Q: What does r²SCAN+rVV10 give for the band of the O-H stretch of weakly hydrogen-bonded OH bonded to Si (the lower in wavenumber of 2 such; one mode per cell) at the reacting site before the step O-H* + Hf(MeCp)2Me(OMe) → O-Hf(MeCp)2Me* + MeOH on α-cristobalite SiO2(101) with 4.9 single silanols per nm² (1.6 nm² cell) (remark: such values missed their lab check in r2SCAN+rVV10)?
A: The harmonic wavenumber is 3697 cm-1 and the harmonic wavenumber with D in place of H is 2693 cm-1.

Task: estimate the r²SCAN+rVV10 result for Mg_4/(2×2)-O/Ru(0001) (θ_O = 0.25 ML, O at hcp sites) (lowest heaped or upright form) (remark: the slab's magnetism may be an artefact).
Answer: shortest Mg-Mg distance within the cluster 2.98 Å, shortest distance to a surface O atom 1.96 Å, net Bader charge on the cluster 3.26 e, net Hirshfeld spin moment on the cluster 1.3 μB and adhesion energy against the free cluster frozen in this shape (positive if bound) 6.39 eV

Task: estimate the optB88-vdW//rev-vdW-DF2 result for CH3N(CH3)CHCH2* dissociation to N(CH3)2* and CH2CH* on the mixed Ni/Si termination of NiSi(010) (b < a < c setting) (remark: not checked against measurements).
Answer: reaction energy (each species adsorbed separately) -0.34 eV

Task: estimate the LAK with a full core hole on r²SCAN geometries result for an O atom (neighbours Zn at 1.97 Å (which has 4 O), Zn at 1.97 Å (4 O), In at 2.20 Å (6 O), In at 2.37 Å (6 O)) in amorphous 1:3:6 indium-gallium-zinc oxide (defect-free, quenched sample 6, 1 eV broadening, energy scale calibrated to ZnO's measured peak) (remark: not checked against measurements; a learned potential made the glass).
Answer: peak cross-section of the O K-edge absorption (1st of 2 peaks) 1.30 Mb and peak cross-section of the O K-edge absorption (2nd of 2 peaks) 0.74 Mb

Q: What does r2SCAN give for an O atom (bonded to 3 Ga; 3.05 Å from the defect) at an O vacancy (charge +2; the missing O was bonded to 3 Ga; nearest metals Ga at 2.4 Å, Ga at 2.5 Å, Ga at 2.7 Å, Ga at 3.1 Å and Ga at 3.7 Å) in amorphous form of Ga2O3 (remark: such values missed their lab check; a learned potential made the glass; includes a lasting rearrangement of the glass)?
A: The quadrupole coupling C_Q of ¹⁷O is 5.79 MHz and the field-gradient asymmetry η is 0.54.

Task: estimate the ωB97M-V/SMD//B3LYP-D4 result for the aqueous cleavage of the Si-H bond of Si(OH)-H on an edge of a ten-atom cage cut from silicon and capped with H, as on a (100) face (a cluster model of silicon) by water (helped by NH3) (3 further explicit waters, etchant at 1 mol/L, associative path) (remark: this method missed its lab check; no saddle was found, so a constrained structure stands in for it).
Answer: Gibbs energy of the second transition state relative to the separated reactants (Si-H breaks, 25 °C) 74.1 kJ/mol

Task: estimate the HSE06 on r²SCAN geometries result for an O atom (neighbours Ga at 1.83 Å (which has 4 O), Ga at 1.90 Å (3 O), In at 2.22 Å (6 O); 3.27 Å from the defect) at an O vacancy holding one H (charge 0; as H on metal; the missing O was bonded to 1 In, 1 Ga and 1 Zn; nearest metals Ga at 1.8 Å, Zn at 2.2 Å, In at 2.5 Å, Zn at 3.2 Å and Ga at 3.2 Å) in amorphous In-Ga-Zn oxide (In:Ga:Zn = 1:2:1) (remark: a learned potential made the glass; this form is never the stable one in HSE06).
Answer: net s spin on the atom (in its PAW sphere) 0.010 electrons and net p spin on the atom (in its PAW sphere) 0.050 electrons

Task: estimate the r²SCAN + T-matrix and Boltzmann transport result for B substituting for As (BAs) in B3 aluminium arsenide (neutral, 2 unpaired electrons) (remark: this method missed its lab check; leaves out scattering by the defect's spin or reorientation; rough, as its electronic state depends on the k-points; sensitive to a small gap between the defect's levels).
Answer: threshold defect concentration (lowering the lattice thermal conductivity at 300 K by 10%) 1.1e+18 cm⁻³ and threshold defect concentration (lowering the lattice thermal conductivity at 300 K by 50%) 1.8e+19 cm⁻³

Task: estimate the PBE0-D3(BJ)/SMD//B3LYP-D4 result for Si nitride Si-N scission by HF (Si(OH)3-NH2 cluster, aqueous phase) (6 further explicit waters, etchant at 1 mol/L, associative path) (remark: this method missed its lab check; the change with temperature is unreliable; ωB97M-V's Si-N barriers are far below those from measured etch rates).
Answer: log10 of the Eyring rate per bond in s⁻¹ (80 °C, 1 mol/L of etchant) 7.4

Task: estimate the optB88-vdW//rev-vdW-DF2 result for HI* dissociation into H* and I* on CO-covered Ir(111) (CO coverage 7.8 nm⁻²) (1.03 nm² cell) (remark: the same calculation in rev-vdW-DF2 missed its lab check on clean surfaces' barriers; the layer rearranges into a higher form than its reference, and a lower one may exist; an adsorbed state may be short-lived; the saddle is mainly another motion than the bond's breaking).
Answer: activation barrier from the adsorbed reactant 0.10 eV

Q: What does r2SCAN give for Re on Al's site in Ni2Al3 (P-3m1) (the lowest of the inequivalent sites) (remark: not checked against measurements)?
A: The solution energy (against bulk Re and bulk Al) is 2.61 eV.

Q: What does harmonic transition-state theory on rev-vdW-DF2 give for the reaction AlH3(N(CH3)3)* → AlH3* + N(CH3)3* on Al-terminated θ-CuAl2(001) precovered with 1.1 hfac per nm² (1.83 nm² cell, hfac: hexafluoroacetylacetonate) (remark: this method missed its lab check on clean surfaces' barriers; the saddle has no imaginary mode on a rigid slab; may be too fast, as any rise to the separated fragments isn't counted)?
A: The log10 of the forward rate constant in s⁻¹ (200 °C) is 3.0, the log10 of the forward rate constant in s⁻¹ (300 °C) is 4.8, the log10 of the forward rate constant in s⁻¹ (400 °C) is 6.1 and the log10 of the reaction probability per collision from the gas (300 °C, if the layer doesn't block it) is 0.0.

Task: estimate the harmonic transition-state theory on optB88-vdW//rev-vdW-DF2 result for the reaction Co(tmeda)Cl2* → Co(CH3N(CH2)CH2CH2N(CH3)CH3)Cl2* + H* on Si-terminated CoSi2(111) precovered with 6.1 I per nm² (1.49 nm² cell, tmeda: tetramethylethylenediamine) (remark: the same calculation in rev-vdW-DF2 missed its lab check on clean surfaces' barriers; an adsorbed state may be short-lived; the layer rearranges into a higher form than its reference, and a lower one may exist; the search may have missed a lower arrangement of the layer; the barrier may be too low, as DFT didn't follow the whole path; may be too fast, as any rise to the separated fragments isn't counted).
Answer: log10 of the forward rate constant in s⁻¹ (200 °C) 0.3, log10 of the forward rate constant in s⁻¹ (300 °C) 2.5 and log10 of the forward rate constant in s⁻¹ (400 °C) 4.1

Task: estimate the r²SCAN-D4//ωB97X-D3(BJ) result for the gas-phase silylation reaction GeCl4 + Si2Cl6 → GeCl3SiCl3 + SiCl4 (remark: not checked against measurements).
Answer: reaction enthalpy at 298 K -44.1 kJ/mol

Task: estimate the HSE06 result for C at an interstitial site (C_i) in monoclinic zirconium(IV) oxide (net spin 1 μB at charge +3 and 0 μB at charge +2, in a metastable form at charge +2) (remark: one charge is never the lowest (negative U); such barriers missed their lab check, and real ones can be far lower).
Answer: classical capture barrier from the configuration-coordinate curves (electron capture at charge +3) 0.24 eV and Marcus capture barrier (electron capture at charge +3) 0.13 eV

Task: estimate the rev-vdW-DF2 result for the band of the skeletal bend at N bonded to two C and Hf (mixed with the symmetric N-C stretch of CH2 bonded to C and N; rock of CH3 bonded to C; the highest in wavenumber of 3 such; one mode per cell) at the reacting site after the step Si-H* + Hf(NEt2)4 → Si-Hf(NEt2)3* + HNEt2 on H-saturated Si(100)-2×1 (two H per dimer, one on each Si) (1.2 nm² cell) (remark: the product may have lower forms).
Answer: harmonic wavenumber 553 cm-1

Task: estimate the B2GP-PLYP-D3(BJ)//ωB97X-D3(BJ) result for the gas-phase dissociative ionization e⁻ + WO(NMe2) → WO + NMe2⁺ (rearranged) + 2 e⁻ (remark: not checked against measurements; a ground state's spin is unsure).
Answer: thermochemical threshold energy at 0 K 9.33 eV

Task: estimate the RPBE//r²SCAN+rVV10 result for the removal of one surface atom as Ag(g) on silver (111) surface, bare before adsorption, with 6.9 × 10¹⁴ S atoms/cm² adsorbed (0.86 nm² cell) (remark: not checked against measurements; a rebuilt layer, which a real surface needn't reach; an upper bound).
Answer: removal energy (at the easiest site found, with any ligands taken from the surface) 2.09 eV

Q: What does PBEsol at r²SCAN's lattice give for a pair made of Sc substituting for Hf and Si substituting for Hf (ScHf–SiHf) in ferroelectric orthorhombic hafnium(IV) oxide (charge -2, C1 symmetry)?
A: The mean distance from Si to 3 O neighbours (for the defect's Si) is 1.708 Å.

Task: estimate the HSE06 on r²SCAN geometries result for oxygen on the antimony sublattice at the Sb-core 90° Shockley partial dislocation in cubic aluminium antimonide (AlSb) (F-43m) (Burgers vector 1/6⟨112⟩, line along ⟨110⟩, glide plane (111), core structure: glide set, with the double-period reconstruction, one defect per 17.5 Å of line) (remark: not checked against measurements).
Answer: most stable charge state (at the core, Fermi level at mid-gap) -1 e, most stable charge state (in the bulk, Fermi level at mid-gap) -1 e and transition level above the bulk valence band (+1/-1, in the bulk) 0.74 eV

Q: What does r2SCAN give for ZnO:Lu (P6₃mc) with [Lu] = 5.9×10²⁰ cm⁻³ (1.39% of Zn sites) (periodic array of neutral dopants, at the undoped r2SCAN lattice, no spin-orbit coupling) (remark: the same calculation in HSE06 missed its lab check)?
A: The optical effective mass along c (undoped host with as many electrons in rigid bands) is 0.385 m_e and the optical effective mass perpendicular to c (undoped host with as many electrons in rigid bands) is 0.401 m_e.

Task: estimate the r²SCAN+rVV10 result for the reaction GeH4(g) → GeH3* + H* (dissociative adsorption; GeH3 goes to the Ga atom and H to the Sb atom) at two bonded surface atoms (bare Ga and bare Sb) on clean GaSb (110) (1.58 nm² cell).
Answer: zero-point correction to the activation barrier (from the adsorbed state) -0.08 eV, zero-point correction to the transition-state energy (relative to the separated reactants) -0.06 eV, zero-point correction to the adsorption energy before reaction 0.02 eV and zero-point correction to the reaction energy (from the separated reactants to the product) -0.01 eV

Task: estimate the RPBE on r²SCAN+rVV10 geometries result for a polar o-phase (Pca21) Hf0.5Zr0.5O2 (001) layer between two grounded Si-terminated CoSi2 (001) contacts (8 cation planes thick, ordered alloy, fluorite-type CoSi2 strained to fit the film, abrupt single-domain model, polarization counted from cubic fluorite, with 1/2 O removed and 1/2 F added for each outermost cation at its top interface, at the bottom electrode) (remark: the same calculation in r2SCAN+rVV10 missed its lab check; the electrode is strained by up to 5.1%; includes any change in the interface's bonding).
Answer: change in the electron barrier on polarization switching (pointing away from the electrode minus toward it) 0.08 eV

Task: estimate the rev-vdW-DF2//r²SCAN+rVV10 result for the reaction Ga(C2H5)3(g) → Ga(C2H5)2* + C2H5* (dissociative adsorption) at two atoms of one trimer (bare As and bare As) on (2×2) reconstruction of clean GaAs(111)B (1.66 nm² cell) (remark: r2SCAN+rVV10 missed its lab check on barriers; other bonds change too).
Answer: reverse barrier 0.68 eV